First-principles data

Within HSE06, Hf2In2N (R-3m) (remark: without LO-TO splitting) is found to have a highest optical phonon frequency at Γ of 529 cm^-1. Within PBEsol, TaW5 (Cmmm) (remark: without LO-TO splitting) is found to have a highest optical phonon frequency at Γ of 219 cm^-1.